Task: estimate the transition-state theory on r2SCAN+rVV10 (no better than guessing on published processes) result for the initial uptake of isopropoxodimethylaluminium after the inhibitor aniline (100 Pa; a layer with a one-molecule gap in each cell wherever it stays) on clean Ru(0001) vs. amorphous Al<sub>2</sub>O<sub>3</sub> with 7.2 OH/nm² (precursor supplied at 10 Pa) (remark: this method missed its lab check on sticking probabilities; first steps on ideal surfaces, not a film's selectivity; one patch of a glass that a learned potential made; the slab has a lower form; this approach missed its lab check on selectivity; uptake on Ru(0001) may be too high).
Answer: log10 of the uptake rate on Ru(0001) over that on Al2O3 (150 °C) 0.0